With r2SCAN, we obtain for the (110) surface of LiO2 [Cccm] (remark: may be polar) a surface energy of 0.41 J/m².
Calculations on K2TiTaS4 [#194] with r2SCAN (remark: the magnetic order is undecided) yield a net magnetic moment of 0.00 μB per atom.
With r2SCAN, we obtain for a (112) slab of AgIn(SeO4)2 [#12] a surface energy of 0.38 J/m².
Calculations on RhPdZn2 [#123] with r2SCAN yield a volume of 13.5 Å³ per atom.
Calculations on Fe4CoPd6Pt7 [Pmm2] with r2SCAN yield a net magnetic moment of 1.10 μB per atom.
Calculations on La2NiO5 [Pc] with r²SCAN+U yield a volume of 12.8 Å³ per atom.
With r2SCAN, we obtain for brannerite-type magnesium metavanadate a shear modulus of 39 GPa and a Young's modulus of 96 GPa.
Experiment gives NaNiO2 (C2/m) a density of 4.72 g/cm³ (monoclinic low-temperature form). With r2SCAN, we obtain for O'3-NaNiO2 [C2/m] a density of 4.83 g/cm³, an energy above competing phases of -24 meV/atom and a cohesive energy of 4.26 eV/atom.
With r2SCAN, we obtain for Gd2Mg2O5 [Pnnm] a volume of 13.6 Å³ per atom.
Calculations on Al2VTe4 [#164] with r²SCAN+rVV10 yield a calculated band gap of 0.60 eV.
Calculations on Ca4MgPdSi2 [#140] with PBEsol yield a volume of 22.9 Å³ per atom.
With r2SCAN, we obtain for Ba2Fe3RuGe4 [#5] (remark: the magnetic order is undecided) a largest atomic moment of 2.71 μB, a magnetisation of 0.00 T, a size of the spin polarisation at Fermi level of 0.00 % and a lead of parallel spins over the best other order of -43 meV per magnetic atom.
With HSE06, we obtain for Be4As2S [#156] a calculated band gap of 1.10 eV.
With r2SCAN, we obtain for Ag2Ir2O5 [P2/m] (remark: the magnetic order is undecided) a net magnetic moment of 0.01 μB per atom.
With r²SCAN+rVV10, we obtain for InSbTe2 [#166] a volume of 31.3 Å³ per atom.
Calculations on delafossite silver aluminate [#166] with r2SCAN yield a density of 6.29 g/cm³, an energy above competing phases of -59 meV/atom and a cohesive energy of 5.22 eV/atom.